DFT results

| formula | space group | case | theory | remark | result |
|---|---|---|---|---|---|
| Na₂SnF₆ | P3̄1m, no. 162 | lattice fixed to that of Na₂TiF₆ | PBEsol | - | static dielectric constant 5 |
| Pb₂MgSSe₂ | Imm2, no. 44 | uniaxial [100] strain of +1.5%, laterally clamped | r²SCAN | without LO-TO splitting | highest zone-center phonon frequency 206 cm⁻¹ |
| HfTa₃CN₃ | P3m1, no. 156 | - | r²SCAN+SOC | - | formation energy -1.2 eV per atom |
| ordered Mg₀.₅Zn₀.₅SnSe₂ | P4̄2m, no. 111 | - | r²SCAN | - | lowest optical phonon at the zone centre (negative if imaginary) 40.40 cm⁻¹ |
| L10 MnAl | - | -2.4% equibiaxial strain in (110), other strain components zero | HSE03 | doubtful | energy relative to the unstrained cell 12.64 meV/atom; mean in-plane stress, positive in tension -5.680 GPa |
| ScTiAu₄Al₂ | P4/mmm, no. 123 | - | r²SCAN+rVV10 | - | formation energy -0.6 eV per atom |
| Tl2HgSiSe4 | I-42m | +3% biaxial strain in the (100) plane | PBEsol | - | lowest optical phonon at the zone centre (negative if imaginary) 21.11 cm⁻¹ |
| In₃Al₂GaSb₆ | P31m, no. 157 | -0.75% biaxial strain parallel to (0001) | r²SCAN | - | computed band gap 0.5 eV |
| MgZn | Cmmm | - | PET-MAD-S 1.6 (machine-learned potential) | - | volume 17 Å³ per atom |
| SrZn₂Al₂ | I4/mmm, no. 139 | - | r²SCAN+rVV10 | - | formation energy -0.3 eV per atom |
| kesterite-type Cu₂ZnGeTe₄ | - | - | r²SCAN | - | lowest optical phonon at the zone centre (negative if imaginary) 56.78 cm⁻¹ |
| FePd | I4₁/amd, no. 141 | -0.5% biaxial strain parallel to (001) | HSE06 | without LO-TO splitting | highest zone-center phonon frequency 254 cm⁻¹ |
| Ge₃HfO₈ | C2/m, no. 12 | - | r²SCAN | - | elastic Debye temperature 654.7 K |
| Ga5N4As | Imm2 | - | r²SCAN | - | lowest optical phonon at the zone centre (negative if imaginary) 83.71 cm⁻¹ |
| NiS₂ | Pnnm, no. 58 | - | PET-OMat-S (machine-learned potential) | - | lowest optical phonon at the zone centre (negative if imaginary) 114.4 cm⁻¹ |
| Na₂Ga₂O₂SSe | Pm, no. 6 | -1% biaxial strain parallel to (001) | r²SCAN | without LO-TO splitting | highest zone-center phonon frequency 716 cm⁻¹ |